Simulation summary

| formula | space group | system | functional | result |
|---|---|---|---|---|
| Al2CdCSi | P3m1 | P = 3 GPa | r²SCAN | crystal density 4.093 g/cm^3; avg. NN distance r_NN 2.221 Å; mean bond length between the Cd site and its 3 nearest neighbours 2.808 Å |
| SnPbAl2O6 | P4/mmm | - | r²SCAN | crystal density 5.761 g/cm^3; avg. NN distance r_NN 2.173 Å; a 4.086 Å; length of lattice vector c 8.215 Å; mean bond length between the Al site and its 12 nearest neighbours 2.896 Å |
| GaFe2 | Cmmm | - | GGA-PBEsol | crystal density 8.490 g/cm^3; avg. NN distance r_NN 2.389 Å; a 4.042 Å; cell length b 7.009 Å; length of lattice vector c 2.505 Å; mean bond length between the Ga site and its 14 nearest neighbours 2.629 Å |
| MoTiSe4 | P-3m1 | - | rev-vdW-DF2 | crystal density 6.158 g/cm^3; avg. NN distance r_NN 2.553 Å; a 3.416 Å; length of lattice vector c 12.27 Å; mean bond length between the Mo site and its 6 nearest neighbours 2.570 Å |
| CuNaH2Te2 | Pccm | - | GGA-PBE | crystal density 3.752 g/cm^3; avg. NN distance r_NN 2.013 Å; a 6.467 Å; cell length b 6.680 Å; length of lattice vector c 7.044 Å; average distance from the Te site to its first coordination shell 1.711 Å |
| AlTlMg2I8 | Cmmm | - | GGA-PBEsol | crystal density 4.888 g/cm^3; avg. NN distance r_NN 2.864 Å; a 9.689 Å; cell length b 10.09 Å; length of lattice vector c 9.000 Å; mean bond length between the Al site and its 6 nearest neighbours 2.798 Å |
| cubic spinel In2ZnO4 | - | - | GGA-PBEsol | crystal density 6.714 g/cm^3; avg. NN distance r_NN 2.066 Å; a 8.923 Å; mean bond length between the In site and its 6 nearest neighbours 2.181 Å |
| Al6RhCo | P-6m2 | - | GGA-PBE | crystal density 4.534 g/cm^3; avg. NN distance r_NN 2.474 Å; a 4.222 Å; length of lattice vector c 7.681 Å; mean bond length between the Rh site and its 11 nearest neighbours 2.655 Å |